Computed values

Formula	Space group	System	Functional	Remark	Distance from the Mg atom to its nearest neighbour, P (charge 0) [Å]
cubic ordered In₀.₂₅Al₀.₇₅P	P4̄3m	Mgᵢ, an ordered alloy	r²SCAN	the guest may have taken a host atom's site	2.35